compound	theory	d_min(Pt–Si), adsorbate Pt to surface Si [angstrom]	minimum Pt(ads)-Pt(surf) bond distance [angstrom]	Pt–Cl bond length in the adsorbate [angstrom]
PtCl adspecies on the Si-terminated (011) surface of PtSi (cell axes b < a < c)	rev-vdW-DF2	2.30	2.85	2.24